Compound; Space group; Functional; Cell parameter a [Å]; measured
L12 TaRh₃; #221; LAK; 3.917; a = 3.86 Å (L1_2)